| Compound | Symmetry | Case | Method | Result |
|---|---|---|---|---|
| NiBi2 | Pa-3 | (110) surface, 6.9 Å film | r²SCAN | avg. NN distance r$_{NN}$ 2.715 Å; film thickness measured between the outermost atomic centers 4.786 Å; shortest interatomic distance 2.594 Å |
| ScCuSSe | C2/m | (100)-oriented surface, 12.4 Å slab | HSE | avg. NN distance r$_{NN}$ 2.390 Å; film thickness measured between the outermost atomic centers 10.38 Å; shortest interatomic distance 2.246 Å |
| Zr$_3$RuO | Cmcm | (110)-oriented surface, 12.6 Å slab | GGA-PBEsol | avg. NN distance r$_{NN}$ 2.313 Å; film thickness measured between the outermost atomic centers 11.42 Å; shortest interatomic distance 2.110 Å |
| KAuI4 | P21/c | (001) surface, 6.8 Å film | HSE | avg. NN distance r$_{NN}$ 2.779 Å; film thickness measured between the outermost atomic centers 4.603 Å; shortest interatomic distance 2.632 Å |
| CsRbPtC$_2$ | P3m1 | (11$\bar{2}$0)-oriented surface, 8.2 Å slab | HSE | avg. NN distance r$_{NN}$ 2.119 Å; film thickness measured between the outermost atomic centers 5.825 Å; shortest interatomic distance 1.259 Å |
| CaPS$_3$ | R$\bar{3}$ | nanosheet, 2-layer stack | HSE06+D3 | avg. NN distance r$_{NN}$ 2.185 Å; thickness d from the bottommost to the topmost atom 9.995 Å; average interlayer distance d 6.667 Å |
| CaIrSn | P4/nmm | (100) surface, 4.4 Å film | r²SCAN | avg. NN distance r$_{NN}$ 2.699 Å; film thickness measured between the outermost atomic centers 2.891 Å; shortest interatomic distance 2.666 Å |
| Cd$_2$Zn$_3$S$_3$Se$_2$ | R3m | (11$\bar{2}$0)-oriented surface, 6.0 Å slab | HSE | avg. NN distance r$_{NN}$ 2.382 Å; film thickness measured between the outermost atomic centers 4.726 Å; shortest interatomic distance 2.267 Å |
| RuRh$_3$ | - | thin (100)-oriented layer, ≈8 Å thick, Ru → Co substitution at the outermost Ru sites | GGA-PBEsol | avg. NN distance r$_{NN}$ 2.561 Å; thickness d from the bottommost to the topmost atom 5.608 Å; distance from a substituent to the closest unsubstituted atom of the slab 2.541 Å |
| BaGa3Al | I4mm | (100) surface, 13.6 Å film | r²SCAN | avg. NN distance r$_{NN}$ 2.819 Å; film thickness measured between the outermost atomic centers 11.69 Å; shortest interatomic distance 2.642 Å |
| Zr$_6$CuAs$_2$ | P$\bar{6}$2m | (10$\bar{1}$0)-oriented surface, 12.8 Å slab | r²SCAN | avg. NN distance r$_{NN}$ 2.728 Å; film thickness measured between the outermost atomic centers 11.15 Å; shortest interatomic distance 2.598 Å |
| W$_2$Cr | - | thin (101)-oriented layer, ~12 Å thick ({310} of the parent cubic lattice), outermost W replaced by Si | GGA-PBEsol | avg. NN distance r$_{NN}$ 2.527 Å; thickness d from the bottommost to the topmost atom 9.994 Å; distance from a substituent to the closest unsubstituted atom of the slab 2.445 Å |
| Au$_3$Cu | R$\bar{3}$m | (11$\bar{2}$0)-oriented surface, 8.5 Å slab | r²SCAN | avg. NN distance r$_{NN}$ 2.638 Å; film thickness measured between the outermost atomic centers 7.053 Å; shortest interatomic distance 2.526 Å |
| MgGa | P$\bar{6}$m2 | (11$\bar{2}$0)-oriented surface, 6.3 Å slab | r²SCAN | avg. NN distance r$_{NN}$ 2.759 Å; film thickness measured between the outermost atomic centers 4.613 Å; shortest interatomic distance 2.726 Å |
| Fe$_2$Co$_3$Ni$_2$ | C2/m | (100)-oriented surface, 7.7 Å slab | r²SCAN | avg. NN distance r$_{NN}$ 2.388 Å; film thickness measured between the outermost atomic centers 6.740 Å; shortest interatomic distance 2.362 Å |
| Ba$_4$LaO$_5$ | I4 | (100)-oriented surface, 12.8 Å slab | r²SCAN | avg. NN distance r$_{NN}$ 2.459 Å; film thickness measured between the outermost atomic centers 12.44 Å; shortest interatomic distance 2.268 Å |